DFT results

We ran r2SCAN on HSE06 geometries on a defect pair of the nitrogen vacancy and the gallium vacancy (V<sub>N</sub>–V<sub>Ga</sub>) in wurtzite GaN (charge +1, spin 1/2, about C1 symmetry, nucleus: Ga with 4 N at 1.93 to 1.95 Å, 1.93 Å from the atom with the most spin) (remark: the isotropic part lacks core polarization; in a test radical the isotropic part was over 25% off the all-electron value) and found that its Fermi contact term for ⁶⁹Ga is -101 MHz and its axial hyperfine coupling constant b of ⁶⁹Ga (with A∥ = a + 2b) is 3.66 MHz. When the gallium vacancy (V<sub>Ga</sub>) in beta-Ga<sub>2</sub>O<sub>3</sub> (C2/m) (charge 0, spin 1/2, on the Ga site with 4 O at a mean 1.84 Å, about C1 symmetry, nucleus: Ga with 6 O at 1.92 to 2.20 Å, 2.2 Å from the atom with the most spin) is calculated with PBEsol on HSE06 geometries (remark: this charge is never the stable one; the isotropic part lacks core polarization), the Fermi contact term for ⁶⁹Ga is -15.8 MHz and the axial hyperfine coupling constant b of ⁶⁹Ga (with A∥ = a + 2b) is 0.66 MHz. When a defect pair of the indium vacancy and hafnium replacing indium (V<sub>In</sub>–Hf<sub>In</sub>) in InGaZnO<sub>4</sub> (P2/m) (Ga and Zn ordered in rows, charge -1, spin 1/2, on the In site with 6 O at a mean 2.19 Å and the In site with 6 O at a mean 2.19 Å, about C1 symmetry, nucleus: Ga with 5 O at 1.87 to 2.17 Å, 4.8 Å from the atom with the most spin) is calculated with HSE06 (remark: the isotropic part lacks core polarization), the Fermi contact term for ⁶⁹Ga is -3.13 MHz and the axial hyperfine coupling constant b of ⁶⁹Ga (with A∥ = a + 2b) is 0.21 MHz.